Calculated properties

formula; space group; method; states at the Fermi level per eV per atom of its element (Au 5d); states at the Fermi level per eV per atom of its element (H 1s)
K₇AuH₅; Cmcm, orthorhombic; r2SCAN+rVV10; 0.009; 0.052